Relaxed structures from a DFT study of a Ge vacancy near the interface of SiO2 on Si0.5Ge0.5(001) strained to Si

They can include metastable forms and reference structures, such as a clean host or a free molecule. Learned potentials proposed many of the starting structures, and made any amorphous part.

A periodic cell (Ge87H12O138Si178), relaxed in HSE06:
415
Lattice="10.8886 10.8886 0 -10.8886 10.8886 0 0.5626 0.159 30.5215" pbc="T T T"
O 2.751 8.279 -0.002
O -8.029 8.15 0.172
O -2.459 2.611 0.347
O -2.525 13.551 0.285
Si 1.723 7.112 0.546
Si -6.946 9.302 0.65
Si 3.904 9.297 0.584
Si 4.414 15.033 0.633
Si -6.436 15.078 0.575
Si 1.693 17.954 0.602
Si -9.547 12.091 0.694
Si -3.425 18.175 0.735
Si -1.797 19.963 0.743
Si -3.341 7.341 0.802
Si -1.701 9.115 0.79
Si 1.346 12.054 0.768
Si -3.609 12.429 0.812
Si 7.293 12.392 0.788
Si -1.409 3.77 0.865
Si -1.482 14.67 0.895
Si 3.115 5.656 1.843
Ge 5.413 7.9 1.868
Si 2.819 16.278 1.882
Si -2.554 5.474 2.029
Ge -5.247 8.212 1.951
Ge 0.184 8.187 1.996
Si -8.084 10.849 2.025
Ge 5.717 13.656 2.049
Ge 0.097 19.085 1.962
Si 8.207 10.736 2.148
Si 2.842 10.794 2.062
Ge -5.204 13.707 2.057
Si -2.646 16.373 2.059
Ge 0.232 2.702 2.162
Si -2.587 10.824 2.152
Ge 0.114 13.501 2.171
Ge -6.673 6.76 3.317
Si 1.721 4.233 3.362
Si -9.423 9.522 3.424
Ge 4.233 12.242 3.379
Ge -6.689 12.284 3.368
Si 1.547 14.946 3.389
Si -3.871 4.136 3.472
Ge -1.152 6.772 3.456
Si 1.688 9.331 3.489
Si 6.752 9.346 3.455
Si -3.998 9.545 3.491
Ge 9.645 12.162 3.512
Si -4.107 15.225 3.515
Ge -1.202 17.658 3.451
Ge -1.261 12.171 3.594
Si -8.023 8.163 4.745
Si -2.55 2.748 4.841
Ge 0.243 5.396 4.85
Ge 5.193 5.818 4.845
Si -2.574 8.181 4.803
Si 2.894 13.63 4.797
Si -7.983 13.696 4.804
Si -2.672 13.732 4.848
Ge 0.175 16.261 4.842
Ge 5.566 16.311 4.831
Si -2.62 19.042 4.82
Si 3.167 7.894 4.887
Ge 0.231 10.723 4.904
Ge 5.537 10.818 4.86
Ge -5.357 10.9 4.861
Ge 0.139 21.7 4.912
Si -1.193 4.06 6.229
Ge -3.907 6.809 6.225
Si -6.739 9.513 6.202
Ge 1.56 12.235 6.226
Ge 6.982 12.233 6.217
Ge -9.342 12.281 6.206
Ge -3.938 12.289 6.248
Si -1.253 14.959 6.242
Si 4.199 14.963 6.229
Ge 1.569 17.679 6.211
Si 4.173 4.157 6.257
Ge 1.598 6.779 6.29
Si -1.258 9.482 6.262
Si 4.185 9.485 6.286
Ge -3.968 17.704 6.263
Si -1.294 20.377 6.253
Si -2.561 5.393 7.604
Ge -5.319 8.208 7.617
Si -8.045 10.861 7.613
Si -2.587 10.87 7.632
Ge 0.138 13.612 7.636
Ge 5.596 13.632 7.622
Ge -5.306 13.697 7.641
Si -2.601 16.285 7.63
Si 2.877 16.296 7.644
Ge 0.139 19.052 7.614
Ge 0.158 2.735 7.666
Si 2.848 5.385 7.74
Ge 0.151 8.172 7.653
Ge 5.608 8.233 7.717
Si 2.846 10.84 7.656
Si 8.299 10.854 7.658
Ge -1.238 6.759 9.034
Si -3.937 9.543 9.028
Ge 4.194 12.248 9.018
Ge -6.714 12.27 8.998
Si 1.538 14.951 9.029
Si 6.998 14.96 9.025
Ge -1.25 17.667 9.022
Si 1.508 20.412 9.017
Si 1.523 4.046 9.105
Ge 4.205 6.811 9.098
Si 1.513 9.518 9.061
Si 6.975 9.563 9.105
Ge -1.257 12.238 9.069
Ge 9.636 12.238 9.071
Si -3.902 14.975 9.069
Ge 4.204 17.697 9.055
Si -2.596 8.168 10.387
Ge -5.329 10.903 10.422
Si 2.881 13.632 10.438
Ge 0.145 16.27 10.431
Ge 5.619 16.295 10.443
Si -2.577 19.056 10.423
Si 2.844 19.099 10.44
Ge 0.136 5.384 10.475
Si 2.846 8.207 10.482
Ge 0.138 10.841 10.476
Ge 5.559 10.907 10.471
Si -8.006 13.614 10.473
Si -2.589 13.638 10.483
Si 8.298 13.642 10.476
Ge -5.274 16.304 10.487
Ge 0.146 21.722 10.464
Si -1.295 9.479 11.807
Si 9.612 9.486 11.823
Si -6.725 9.583 11.828
Ge 1.567 12.238 11.85
Si 4.224 14.963 11.843
Ge 1.539 17.663 11.838
Si -1.241 4.068 11.886
Si 4.223 4.068 11.868
Ge -3.883 6.802 11.858
Ge 1.536 6.772 11.87
Si 4.164 9.582 11.861
Ge -9.327 12.22 11.864
Ge -3.978 12.283 11.882
Ge 6.916 12.3 11.897
Si -1.227 14.963 11.871
Ge -3.876 17.697 11.885
Ge 0.059 8.122 13.217
Ge -5.317 8.243 13.173
Ge 5.576 8.245 13.198
Si -2.662 10.796 13.175
Si 8.231 10.803 13.179
Ge 0.178 13.616 13.245
Si 2.919 16.297 13.244
Ge 0.075 19.004 13.214
Ge 0.172 2.718 13.252
Si -2.553 5.414 13.291
Si 2.918 5.402 13.265
Si -8.016 10.876 13.327
Si 2.865 10.89 13.331
Si -2.539 16.3 13.293
Ge -5.335 13.679 13.378
Ge 5.546 13.693 13.377
Ge -1.276 12.137 14.496
Ge 9.608 12.138 14.509
Si 1.589 4.057 14.64
Ge 4.262 6.853 14.628
Si 1.459 9.449 14.556
Si 1.595 14.955 14.632
Ge 4.261 17.745 14.615
Si 1.468 20.328 14.558
Si -3.983 9.528 14.651
Si 6.913 9.538 14.66
Si -3.869 15.031 14.734
Si 7.01 15.039 14.74
Ge -1.257 6.781 14.763
Ge -6.723 12.279 14.829
Ge 4.164 12.287 14.831
Ge -1.246 17.671 14.763
Si 0.049 10.724 15.864
Si 0.055 21.611 15.861
Si 2.799 8.172 15.973
Si -2.515 13.543 15.951
Si 8.367 13.549 15.958
Si 2.804 19.055 15.974
Ge 0.246 5.378 16.068
Ge -5.074 5.723 16.115
Ge 5.821 5.715 16.115
Si -2.648 8.232 16.078
Si 8.255 8.239 16.078
Ge 0.253 16.267 16.069
Si 3.009 2.99 16.218
Ge -5.267 10.873 16.168
Ge 5.622 10.882 16.171
Si 3.008 13.886 16.217
O 1.087 0.886 16.572
O 1.075 11.765 16.596
Si -0.811 3.611 17.226
Si -0.81 14.499 17.221
Si 4.231 4.601 17.347
Si 4.229 15.493 17.349
Si 1.827 6.572 17.381
Si -6.903 9.599 17.363
Si 3.985 9.603 17.361
Si -1.462 9.748 17.351
Si 9.436 9.755 17.357
Si -3.571 12.052 17.403
Si 7.315 12.056 17.413
Si 1.83 17.461 17.386
Si 0.799 2.006 17.706
O 2.29 2.658 17.709
Si 0.797 12.899 17.72
O 2.287 13.551 17.705
Ge -3.951 7.179 17.787
Ge 6.945 7.181 17.776
O 3.068 5.634 17.895
O -2.471 10.934 17.896
O 8.419 10.937 17.896
O 3.068 16.522 17.905
H -7.817 10.561 18.037
H 3.075 10.562 18.043
H -1.239 4.017 18.576
O -5.869 14.86 18.622
H -1.244 14.911 18.567
O 5.023 14.857 18.618
O 1.099 7.194 18.695
O -0.897 8.944 18.664
O -4.077 12.904 18.697
O 6.811 12.901 18.715
O 1.103 18.092 18.696
O -0.895 19.841 18.674
Si -5.556 8.551 18.904
Si 5.342 8.556 18.896
O 0.316 1.22 19.032
O 0.324 12.136 19.062
O -3.34 4.473 19.421
Si -0.252 7.667 19.43
Si -4.562 14.291 19.37
Si 6.324 14.292 19.379
O -3.339 15.364 19.412
Si -0.247 18.561 19.435
O -1.294 6.415 19.478
O -1.287 17.307 19.475
Si -2.866 16.912 19.65
Si -2.871 6.02 19.665
O -4.954 9.843 19.738
O 5.939 9.851 19.731
O -6.136 7.532 20.058
O 4.768 7.535 20.05
Si 0.051 1.253 20.619
Si 0.041 12.148 20.646
O 0.17 8.156 20.91
O -5.033 13.986 20.867
O 5.844 14.003 20.877
O 0.176 19.049 20.916
O -1.547 12.088 21.013
O 9.356 12.083 21.003
O 0.692 2.624 21.144
Si -5.243 10.408 21.232
Si 5.661 10.411 21.229
O -10.159 10.797 21.229
O 0.708 10.793 21.246
O 0.677 13.508 21.204
O -3.138 17.208 21.233
O -3.134 6.309 21.253
O -6.237 11.675 21.286
O 4.671 11.681 21.294
O -7.615 13.865 21.521
O 3.264 13.858 21.537
Si -6.313 7.673 21.665
Si 4.584 7.679 21.657
Si -6.161 13.229 21.731
Si 4.725 13.235 21.743
O -3.842 10.899 21.837
O 7.07 10.886 21.83
O 1.609 4.983 21.881
Si 0.05 9.449 21.87
O 1.601 15.863 21.95
Si 0.081 20.348 21.873
O 3.06 7.285 22.008
O 3.057 18.156 22.026
Si 1.794 3.365 22.05
O -5.944 9.203 22.067
O 4.958 9.207 22.061
O -1.531 9.717 22.111
O 9.394 9.732 22.141
Si -2.289 11.144 22.113
Si 8.62 11.15 22.114
Si 1.794 14.244 22.098
O -5.346 6.684 22.486
O 5.545 6.687 22.482
Si -3.855 6.112 22.695
Si -3.851 17.001 22.677
Si 2.336 6.087 22.813
Si 2.341 16.975 22.862
O -3.889 15.444 23.139
O -3.898 4.559 23.169
O 0.778 9.168 23.272
O -5.65 13.405 23.257
O 5.229 13.413 23.27
O 0.843 20.075 23.261
O 1.51 2.848 23.549
O 3.471 5.253 23.605
O -2.149 11.828 23.56
O 8.745 11.86 23.55
O 1.538 13.713 23.597
O 3.476 16.146 23.659
O 1.332 6.699 23.911
O -3.155 6.968 23.878
O -3.137 17.851 23.854
O 1.356 17.614 23.963
Si -4.668 14.384 24.093
Si 6.21 14.383 24.118
H 1.955 3.256 24.296
H 1.965 14.138 24.345
Si 0.671 8.07 24.446
Si 0.695 19.002 24.454
O -0.851 18.724 24.728
O -0.856 7.763 24.783
O -3.66 13.454 24.944
Si -2.782 12.097 25.009
Si 8.106 12.093 25.004
O 7.212 13.44 24.96
Si 3.923 5.115 25.136
O -5.554 15.235 25.145
Si -2.292 7.23 25.22
O 5.331 15.221 25.186
Si 3.931 16.01 25.19
Si -2.255 18.123 25.18
O 7.22 10.79 25.424
O -3.69 10.819 25.459
O 2.74 4.218 25.797
O 4.066 6.569 25.806
O 1.393 8.625 25.758
O 1.373 19.565 25.789
O 2.744 15.135 25.87
O 4.091 17.465 25.852
O -2.15 5.826 26.028
O -1.539 12.328 26.014
O 9.336 12.328 26.023
O -2.034 16.71 25.955
O 7.97 8.342 26.168
O -2.929 8.377 26.181
O 5.463 8.825 26.205
O -5.439 8.848 26.258
Si 6.909 9.542 26.418
H -8.045 10.626 26.433
H 2.837 10.609 26.371
Si -3.993 9.569 26.453
O 0.784 2.661 26.661
O 0.822 13.518 26.669
Si -6.325 7.669 26.947
Si 4.567 7.654 26.896
Si 2.162 9.431 26.925
Si -8.734 9.45 26.973
Si -0.712 2.227 27.145
Si 2.058 3.548 27.099
Si -0.684 13.101 27.134
Si 2.073 14.417 27.151
Si -1.826 16.081 27.431
O -1.498 3.613 27.481
Si -1.882 5.194 27.493
O 3.273 8.393 27.528
O -1.447 14.501 27.458
O -7.635 8.392 27.566
O -7.712 13.505 27.789
O 3.198 13.486 27.829
O 6.946 10.165 27.919
O -5.524 15.026 27.875
O 5.354 15.053 27.93
O -5.455 6.845 28.049
O 5.433 6.819 27.992
O 1.096 9.925 28.043
O -3.951 10.191 27.957
O 1.648 4.734 28.099
O -0.622 16.919 28.148
O 1.107 20.834 28.109
O -0.652 6.032 28.166
O 1.634 15.552 28.198
O -3.22 16.268 28.211
O -3.239 5.378 28.347
O -5.482 12.353 28.31
O 5.45 12.352 28.271
O -0.518 12.05 28.364
O 10.363 12.062 28.369
Si -6.286 13.737 28.505
Si 4.635 13.721 28.523
Si -4.791 16.327 28.525
Si 6.066 16.351 28.614
Si -4.714 11.123 29.038
Si 6.221 11.124 29.001
Si 0.606 5.508 29.05
Si 0.163 10.749 29.072
Si 11.007 10.757 29.101
Si 0.601 16.41 29.086
O -0.932 9.744 29.73
O 9.89 9.734 29.696
O 1.442 6.673 29.788
O -5.78 10.204 29.841
O 5.173 10.226 29.848
O 1.458 17.593 29.778
H -3.023 18.04 29.817
H -3.054 7.262 29.891
O -3.649 11.798 30.04
O 7.316 11.811 29.96
O -0.013 4.464 30.099
O 4.453 14.046 30.098
O -6.506 14.123 30.064
O -4.982 16.234 30.133
H 2.534 2.141 30.154
O -0.057 15.458 30.194
O 5.8 16.273 30.218
O -10.003 11.225 30.442
O 1.012 11.222 30.355
H 2.616 13.095 30.365

A periodic cell (Ge87H12O138Si178, charge -1, net moment 1 μB), relaxed in HSE06:
415
Lattice="10.8886 10.8886 0 -10.8886 10.8886 0 0.5626 0.159 30.5215" pbc="T T T"
O 2.829 8.175 0.086
O -8.021 8.165 0.167
O -2.503 2.644 0.307
O -2.509 13.553 0.288
Si 1.732 7.047 0.577
Si -6.945 9.323 0.649
Si -6.5 15.04 0.597
Si 4.415 15.04 0.647
Si 1.699 17.973 0.611
Si 3.999 9.196 0.664
Si -9.552 12.125 0.716
Si -1.755 19.987 0.744
Si -3.348 7.342 0.81
Si -1.699 9.107 0.797
Si 1.369 12.015 0.776
Si -3.606 12.44 0.81
Si 7.29 12.398 0.787
Si -3.404 18.252 0.75
Si -1.437 3.771 0.866
Si -1.457 14.67 0.895
Si 2.923 5.462 1.868
Si 2.824 16.293 1.887
Si -2.568 5.476 2.039
Ge 5.497 7.844 2.03
Ge -5.25 8.226 1.955
Ge 0.19 8.175 1.992
Si -8.072 10.878 2.028
Si -2.621 16.403 2.021
Ge 0.122 19.113 1.974
Si 2.867 10.749 2.059
Si -2.584 10.828 2.146
Si 8.235 10.763 2.145
Ge 5.707 13.647 2.058
Ge -5.19 13.725 2.057
Ge 0.138 2.642 2.188
Ge 0.14 13.491 2.164
Ge -6.672 6.774 3.325
Si 1.607 4.133 3.354
Si 6.797 9.4 3.422
Si -9.402 9.546 3.432
Ge 4.224 12.227 3.384
Ge -6.675 12.304 3.373
Si 1.553 14.952 3.389
Ge -1.197 17.68 3.445
Si -3.881 4.13 3.479
Ge -1.158 6.773 3.458
Si 1.683 9.324 3.489
Si -3.996 9.556 3.493
Ge 9.608 12.141 3.543
Si -4.082 15.256 3.486
Ge -1.252 12.175 3.587
Ge 5.172 5.883 4.732
Si -8.015 8.179 4.754
Si -2.576 8.186 4.803
Si 2.895 13.63 4.795
Si -8 13.694 4.802
Si -2.664 13.748 4.823
Ge 0.176 16.274 4.832
Ge 5.562 16.315 4.835
Si -2.609 19.079 4.809
Si -2.57 2.746 4.862
Ge 0.217 5.38 4.854
Si 3.156 7.877 4.863
Ge 0.232 10.723 4.896
Ge 5.552 10.818 4.856
Ge -5.354 10.911 4.864
Ge 0.143 21.704 4.923
Si -1.212 4.062 6.241
Si 4.17 4.207 6.195
Ge -3.909 6.813 6.226
Ge 6.903 6.831 6.21
Si -6.731 9.524 6.21
Ge 1.556 12.239 6.221
Ge 6.962 12.237 6.233
Ge -9.337 12.281 6.214
Ge -3.933 12.31 6.235
Si -1.253 14.97 6.23
Si 4.195 14.966 6.232
Ge 1.569 17.687 6.209
Ge 1.585 6.779 6.274
Si -1.262 9.491 6.259
Si 4.178 9.479 6.26
Si -1.285 20.379 6.261
Si -2.572 5.397 7.615
Ge -5.317 8.214 7.62
Ge 0.143 8.17 7.643
Si 2.85 10.838 7.641
Si -8.045 10.864 7.621
Si -2.591 10.884 7.624
Ge 0.135 13.622 7.628
Ge 5.587 13.64 7.635
Ge -5.322 13.729 7.598
Si -2.619 16.304 7.595
Si 2.875 16.303 7.642
Ge 0.143 19.056 7.62
Ge 0.155 2.739 7.667
Si 2.847 5.391 7.718
Ge 5.606 8.235 7.694
Si 8.298 10.859 7.659
Ge -1.243 6.768 9.034
Si 1.51 9.519 9.046
Si -3.936 9.554 9.026
Ge 4.183 12.249 9.016
Ge -6.709 12.292 8.98
Si -3.911 14.988 9.043
Si 1.534 14.957 9.025
Si 6.989 14.967 9.036
Ge -1.263 17.668 9.008
Si 1.511 20.413 9.024
Si 1.527 4.054 9.093
Ge 4.202 6.818 9.079
Si 6.969 9.562 9.093
Ge -1.259 12.247 9.062
Ge 9.633 12.243 9.071
Ge 4.203 17.703 9.055
Si -2.599 8.176 10.387
Si 8.306 8.171 10.415
Ge -5.332 10.918 10.411
Si 2.875 13.635 10.436
Ge 0.135 16.276 10.422
Ge 5.613 16.302 10.449
Si 2.844 19.102 10.444
Ge 0.137 5.388 10.467
Si 2.844 8.211 10.469
Ge 0.136 10.845 10.464
Ge 5.556 10.909 10.463
Si -8.006 13.622 10.465
Si -2.598 13.65 10.466
Si 8.296 13.645 10.477
Ge -5.279 16.31 10.472
Ge 0.143 21.726 10.464
Si -1.295 9.487 11.804
Si 9.607 9.487 11.818
Si -6.724 9.593 11.823
Ge 1.561 12.241 11.846
Si 4.218 14.967 11.844
Ge 1.532 17.664 11.834
Si -1.24 4.075 11.882
Si 4.223 4.075 11.86
Ge -3.885 6.81 11.858
Ge 1.536 6.778 11.863
Si 4.16 9.585 11.853
Ge -9.326 12.226 11.857
Ge -3.978 12.292 11.873
Ge 6.912 12.3 11.893
Si -1.234 14.968 11.862
Ge -3.881 17.699 11.875
Ge 0.172 2.723 13.246
Ge 0.059 8.126 13.211
Ge 5.572 8.248 13.19
Ge -5.318 8.253 13.171
Si -2.664 10.805 13.169
Si 8.228 10.805 13.176
Ge 0.171 13.619 13.239
Si 2.912 16.3 13.243
Ge 0.072 19.008 13.21
Si -2.554 5.419 13.288
Si 2.917 5.407 13.259
Si -8.018 10.882 13.323
Si 2.862 10.893 13.325
Si -2.544 16.304 13.286
Ge -5.338 13.685 13.371
Ge 5.543 13.694 13.374
Ge -1.279 12.142 14.495
Ge 9.609 12.141 14.504
Si 1.589 4.061 14.636
Ge 4.26 6.857 14.624
Si -3.984 9.536 14.648
Si 1.457 9.452 14.553
Si 1.589 14.956 14.629
Ge 4.257 17.752 14.61
Si 1.466 20.333 14.555
Si 6.909 9.538 14.656
Si -3.872 15.035 14.73
Si 7.009 15.042 14.735
Ge -1.256 6.785 14.759
Ge -6.724 12.285 14.826
Ge 4.16 12.289 14.828
Ge -1.25 17.673 14.757
Si 0.046 10.726 15.86
Si -2.518 13.547 15.949
Si 0.052 21.613 15.858
Si 2.797 8.175 15.97
Si 8.366 13.551 15.953
Si 2.802 19.061 15.973
Ge 0.245 5.379 16.065
Ge -5.078 5.725 16.108
Ge 5.819 5.717 16.112
Si -2.649 8.236 16.075
Si 8.25 8.239 16.074
Ge 0.248 16.27 16.066
Si 3.007 2.995 16.216
Ge -5.269 10.879 16.166
Ge 5.618 10.882 16.169
Si 3.002 13.887 16.215
O 1.083 0.881 16.583
O 1.072 11.765 16.599
Si -0.812 3.612 17.223
Si -0.813 14.502 17.22
Si 4.229 4.605 17.345
Si -1.464 9.751 17.348
Si 4.226 15.495 17.343
Si 1.825 6.574 17.377
Si -6.904 9.604 17.363
Si 3.983 9.601 17.362
Si 9.431 9.754 17.351
Si -3.573 12.055 17.402
Si 7.314 12.057 17.407
Si 1.828 17.463 17.38
Si 0.798 2.008 17.711
O 2.288 2.661 17.708
Si 0.793 12.9 17.719
O 2.283 13.553 17.706
Ge -3.954 7.181 17.781
Ge 6.944 7.18 17.776
O 3.067 5.638 17.895
O -2.473 10.937 17.896
O 8.417 10.939 17.894
O 3.066 16.525 17.902
H -7.815 10.564 18.042
H 3.075 10.56 18.048
H -1.24 4.016 18.574
O -5.872 14.862 18.623
H -1.246 14.911 18.567
O 5.02 14.86 18.613
O 1.097 7.196 18.692
O -0.9 8.948 18.663
O -4.079 12.906 18.699
O 6.81 12.903 18.709
O 1.101 18.092 18.693
O -0.898 19.841 18.67
Si -5.553 8.554 18.901
Si 5.341 8.553 18.896
O 0.322 1.229 19.045
O 0.317 12.137 19.062
O -3.343 4.475 19.419
Si -0.254 7.668 19.426
Si -4.565 14.294 19.37
Si 6.321 14.293 19.373
O -3.341 15.365 19.415
Si -0.251 18.56 19.429
O -1.296 6.416 19.474
O -1.289 17.306 19.472
Si -2.874 6.023 19.66
O -4.948 9.843 19.742
O 5.938 9.848 19.731
Si -2.868 16.913 19.653
O -6.132 7.534 20.056
O 4.775 7.53 20.055
Si 0.049 1.252 20.63
Si 0.04 12.144 20.646
O 0.168 8.154 20.907
O -5.035 13.99 20.869
O 5.842 14 20.871
O 0.171 19.045 20.911
O -1.545 12.084 21.023
O 9.352 12.082 21.005
O 0.688 2.618 21.17
O -3.134 6.31 21.25
Si -5.237 10.406 21.235
Si 5.656 10.41 21.227
O -10.169 10.791 21.238
O 0.709 10.788 21.242
O 0.679 13.503 21.203
O -3.13 17.203 21.241
O -6.229 11.675 21.289
O 4.664 11.678 21.289
O -7.615 13.858 21.519
O 3.265 13.853 21.538
Si -6.31 7.673 21.663
Si 4.591 7.675 21.66
Si -6.159 13.229 21.734
Si 4.727 13.231 21.741
O -3.837 10.893 21.846
O 7.061 10.893 21.829
O 1.612 4.975 21.901
Si 0.055 9.445 21.87
O 1.607 15.859 21.932
Si 0.066 20.338 21.872
O 3.069 7.272 22.011
O 3.059 18.156 22.022
Si 1.8 3.357 22.067
O -5.943 9.203 22.068
O 4.955 9.206 22.061
O -1.524 9.713 22.121
O 9.376 9.722 22.126
Si -2.284 11.14 22.126
Si 8.612 11.146 22.113
Si 1.795 14.241 22.094
O -5.343 6.685 22.485
O 5.558 6.691 22.49
Si -3.853 6.111 22.693
Si -3.841 16.998 22.687
Si 2.348 6.079 22.826
Si 2.344 16.968 22.85
O -3.886 15.44 23.144
O -3.897 4.557 23.162
O 0.793 9.162 23.267
O -5.65 13.407 23.26
O 5.237 13.407 23.265
O 0.81 20.058 23.266
O 1.532 2.836 23.566
O 3.483 5.244 23.616
O -2.143 11.821 23.573
O 8.746 11.846 23.552
O 1.535 13.719 23.595
O 3.48 16.14 23.647
O 1.351 6.7 23.924
O -3.149 6.963 23.875
O 1.348 17.597 23.945
O -3.122 17.839 23.867
Si -4.667 14.381 24.101
Si 6.216 14.379 24.114
H 1.962 3.255 24.316
H 1.963 14.141 24.344
Si 0.682 8.072 24.449
Si 0.691 18.979 24.458
O -0.848 7.757 24.767
O -0.842 18.684 24.777
O -3.662 13.445 24.946
Si -2.779 12.093 25.023
Si 8.112 12.091 25.008
O 7.223 13.441 24.952
Si 3.932 5.117 25.151
Si -2.28 7.223 25.216
O -5.547 15.232 25.155
O 5.333 15.216 25.18
Si 3.932 16.003 25.18
Si -2.265 18.112 25.212
O 7.217 10.797 25.434
O -3.681 10.81 25.471
O 2.749 4.228 25.818
O 4.076 6.576 25.804
O 1.391 8.637 25.762
O 4.092 17.458 25.84
O 1.41 19.544 25.767
O 2.745 15.123 25.853
O -2.137 5.819 26.021
O -1.54 12.336 26.028
O 9.351 12.327 26.013
O -2.087 16.707 26.01
O -2.91 8.37 26.178
O 7.964 8.354 26.172
O 5.456 8.833 26.213
O -5.42 8.827 26.262
Si 6.901 9.551 26.432
H -8.004 10.603 26.405
H 2.84 10.609 26.39
Si -3.978 9.556 26.463
O 0.799 2.665 26.651
O 0.806 13.543 26.685
Si -6.313 7.649 26.946
Si 4.568 7.657 26.906
Si 2.16 9.431 26.94
Si -8.708 9.439 26.952
Si -0.696 2.227 27.136
Si 2.073 3.541 27.117
Si -0.693 13.109 27.159
Si 2.066 14.438 27.152
O -1.49 3.608 27.469
Si -1.867 5.188 27.489
O 3.267 8.386 27.535
O -1.47 14.499 27.491
Si -1.858 16.079 27.487
O -7.62 8.379 27.563
O -7.699 13.485 27.79
O 3.184 13.506 27.839
O 6.938 10.17 27.929
O -5.533 15.028 27.882
O 5.384 15.01 27.943
O -5.454 6.808 28.039
O 5.438 6.82 27.991
O -3.93 10.166 27.968
O 1.659 4.71 28.133
O 1.092 9.924 28.051
O 1.116 20.835 28.058
O -0.634 6.02 28.155
O -5.45 12.333 28.247
O 1.641 15.606 28.164
O -0.644 16.92 28.181
O -3.225 5.373 28.34
O 5.389 12.308 28.328
O -3.24 16.252 28.292
O -0.505 1.179 28.359
O -0.515 12.048 28.376
Si -6.261 13.708 28.494
Si 4.619 13.706 28.55
Si -4.822 16.328 28.568
Si 6.08 16.323 28.617
Si -4.698 11.124 29.029
Si 6.197 11.088 29.042
Si 0.616 5.512 29.066
Si 0.157 10.741 29.087
Si 11.049 10.765 29.078
Si 0.605 16.421 29.094
O -0.944 9.734 29.73
O 9.939 9.758 29.694
O 1.441 6.698 29.773
O -5.774 10.221 29.837
O 1.451 17.605 29.794
H -3.046 18.12 29.835
H -3.064 7.263 29.899
O 5.192 10.147 29.883
O -3.642 11.818 30.025
O 7.297 11.803 29.974
O -0.017 4.486 30.124
O -6.436 14.027 30.064
O 4.421 14.069 30.112
H 2.508 2.282 30.25
O -0.014 15.421 30.182
O -5.089 16.248 30.161
O 5.816 16.261 30.219
H 2.629 13.034 30.348
O -9.902 11.233 30.375
O 0.997 11.2 30.377
